Computed values

SrPbCd2O2S2 (space group P3m1) was studied in rVV10, where its lowest optical phonon at the zone centre (negative if imaginary) equals 35.18 cm⁻¹.
Within r²SCAN, MgZn5O6 (space group P-3m1) (+1% uniaxial deformation along [0001], cell otherwise fixed) is found to have a lowest optical phonon at the zone centre (negative if imaginary) of 65.73 cm⁻¹, a mean electronic relative permittivity of 4.420 and a long-wavelength refractive index (mean over directions) of 2.102.